| compound | space group | functional | high-frequency dielectric constant calculated with r2SCAN | experiment |
|---|---|---|---|---|
| cadmium diarsenide (CdAs2) | I4_122 | r²SCAN, on the structure from r²SCAN+rVV10 | 12.46 | electronic permittivity 10 (high-frequency reflectivity) |